First-principles data

Within PBE+D3(BJ), Janus SnSSe [P3m1] is found to have a B0 of 35 GPa.